DFT results

- S at the Cu/TiN coincidence phase boundary with (111) planes facing each other and N-terminated TiN, one solute atom per 0.66 nm², with TiN strained -2.4% and -2.4% to fit a 4:3 surface-cell match at 30° rotation: RPBE (remark: the same calculation in r2SCAN missed its lab check; an idealized interface, with no sites tried inside the TiN) Rice-Wang change in the work of separation per solute atom (negative if embrittling) (solute on the TiN fracture surface) -0.16 eV
- Mg impurity at the Σ9 (221)[1-10] symmetric tilt grain boundary in face-centered cubic Cu, solute coverage of one atom per 0.77 nm²: RPBE (remark: only its sign in r2SCAN was checked against measurements) Rice-Wang change in the work of separation per solute atom (negative if embrittling) (solute left where the cleavage finds it) -0.06 eV
- H at the Cu(111)/TaN(0001) coincidence interface with Ta-terminated WC-type TaN, one solute atom per 0.66 nm², with TaN strained -0.6% and -0.6% to fit a 4:3 surface-cell match at 30° rotation: r²SCAN (remark: this method missed its lab check; an idealized interface, with no sites tried inside the TaN; the host has moments that may be an artifact; the conductor would break within itself first) Rice-Wang change in the work of separation per solute atom (negative if embrittling) (solute on the TaN fracture surface) -1.26 eV, change in the work of separation per area (solute on the TaN fracture surface) -0.30 J/m²
- interstitial H at the coincidence interface of B20 CoSi(001) with TiN(001), one solute atom per 0.77 nm², with TiN strained -2.4% and -2.4% to fit a 4:9 surface-cell match at 0° rotation: PBEsol (remark: the same calculation in r2SCAN missed its lab check; an idealized interface, with no sites tried inside the TiN; the interface was relaxed in a higher electronic state) Rice-Wang change in the work of separation per solute atom (negative if embrittling) (solute on the TiN fracture surface) 0.36 eV